| Compound | Symmetry | System | Method | Remark | Result |
|---|---|---|---|---|---|
| LiPd2Sn | Fm-3m | (110) surface, 8.9 Å film | LDA | - | density of states within about 0.2 eV of the Fermi level 0.400 states/eV per atom |
| monoclinic Au₃CuSn₄(1 0 0) surface | C2/m, #12 | 16.2 Å slab | GGA-PBEsol | - | density of states within about 0.2 eV of the Fermi level 0.443 states/eV per atom |
| fcc Pd(1 1 1) surface | - | 11.4 Å slab | GGA-PBEsol | - | density of states within about 0.2 eV of the Fermi level 2.346 states/eV per atom |
| monoclinic NbS₄W | Cm, #8 | - | rSCAN | - | density of states within about 0.2 eV of the Fermi level 0.415 states/eV per atom |
| Sn2GeSi | - | (010) film, about 8 Å thick (on the ordered crystal's own axes), with As for the outermost Ge | LDA | doubtful | density of states within about 0.2 eV of the Fermi level 0.512 states/eV per atom |
| AuCdSb | F-43m | - | GGA-PBE | - | density of states within about 0.2 eV of the Fermi level 0.304 states/eV per atom; mean Fermi velocity 8.905 10⁵ m/s |
| tetragonal C₂Y(1 0 0) surface | I4/mmm, #139 | 5.4 Å slab | GGA-PBEsol | - | density of states within about 0.2 eV of the Fermi level 0.351 states/eV per atom |
| orthorhombic C₃Nb₂Ta(0 0 1) surface | Immm, #71 | 9.5 Å slab | GGA-PBE | - | density of states within about 0.2 eV of the Fermi level 0.385 states/eV per atom |
| LiBeIrCu | F-43m | (110) surface, 7.8 Å film | GGA-PBE | - | density of states within about 0.2 eV of the Fermi level 0.282 states/eV per atom |
| orthorhombic MoSi₄W(1 1 0) surface | Cmme, #67 | 5.9 Å slab | GGA-PBEsol | - | density of states within about 0.2 eV of the Fermi level 0.541 states/eV per atom |
| orthorhombic AlCuTi₂ | Pmmm, #47 | - | GGA-PBEsol | - | density of states within about 0.2 eV of the Fermi level 1.021 states/eV per atom |
| Ru | - | slab model of the (10-10) surface, film thickness ~7 Å | PW91 | - | density of states within about 0.2 eV of the Fermi level 1.471 states/eV per atom |